DFT results

[rVV10+SOC] Cu₂WBr₆ in R3̄ (remark: doubtful: a missing or small moment may come from starting with too little spin, or none): electronic DOS in a window of about ±0.2 eV centered on the Fermi energy = 0.831 states/eV per atom, maximum atom-resolved spin moment = 0.000 μB
[HSE06] H₄CrO₂Br₂ in C2/m (remark: doubtful: it relaxed to a cell whose proportions differ from the given one's by over 8%): volume per atom = 16.4 Å³ per atom
[r²SCAN] InGa5As6 in P31m, +3% uniaxial strain along [11-20]: energy relative to the unstrained structure = 7.367 meV/atom, uniaxial normal stress (compression negative) = 3.317 GPa
[HSE06] CrSn₂ in I4/mmm (remark: without LO-TO splitting): top zone-centre optical mode = 232 cm⁻¹
[r²SCAN] MgZn2SSe2 in Cmc21: effective mass of electrons = 0.18 m₀
[r²SCAN] BaY2Ag3 in P4/mmm: volume per atom = 26.6 Å³ per atom
[PET-OMat-S (machine-learned potential)] AlYSn2 in I4/mmm: B0 = 57 GPa
[r²SCAN] CsRbAu₂Cl₂F₄ in Cm (remark: doubtful): directional harmonic mean hole mass ⟨1/mh*⟩⁻¹ = 3.027 m₀
[PET-OMat-S (machine-learned potential)] V₃Ru₂Ir in C2/m: heat of formation = -0.28 eV/atom
[PBEsol] Gd₃YO in Pm3̄m, at 0.5 GPa: electronic DOS in a window of about ±0.2 eV centered on the Fermi energy = 1.121 states/eV per atom, spin polarization near the Fermi level = -22.18 %, maximum atom-resolved spin moment = 6.885 μB
[PBEsol] AlSn₃C₃N in Pm: isotropic aggregate VP = 6.563 km/s, transverse sound velocity vt of the polycrystalline aggregate = 3.818 km/s, Debye temperature ΘD from the average sound velocity = 515.3 K
[PBEsol] KLiCu₂Br₄ in I222, +0.5% uniaxial strain along [010]: volume per atom = 26.9 Å³ per atom
[PBEsol] LaPdIn₂Si in Imm2 (remark: without LO-TO splitting): top zone-centre optical mode = 327 cm⁻¹
[WC] In₅As₄Sb in I4̄: heat of formation = -0.18 eV/atom
[PBEsol] BaSrH₃Br in C2/m: calculated energy band gap = 1.82 eV
[LDA] CaAgYZn in P4mm: Fermi velocity averaged over the Fermi surface = 3.910 10⁵ m/s